low-density a-InGaZnO4 model with ρ = 4.75 g·cm⁻³, O atom (bonded to 2 In and 1 Ga; 3.14 Å from the defect) at an O vacancy holding one H (charge -1; as H on metal; the missing O was bonded to 1 In, 1 Ga and 1 Zn; nearest metals In at 2.0 Å, Zn at 2.0 Å, Ga at 2.0 Å, Ga at 3.0 Å and Zn at 3.7 Å) by r²SCAN (remark: not checked against measurements; a learned potential made the glass; it may ionize in a larger cell; metals trap two of the electrons, and in HSE06 such forms are almost never as stable as charge +1; without the cell's charged background, about 0.2 eV higher per unit of positive charge; with the core hole its sign may differ) → initial-state O 1s binding-energy shift (relative to its element's mean in the defect-free film) -0.22 eV, initial-state O 1s binding-energy shift (relative to the same atom without the defect) -0.11 eV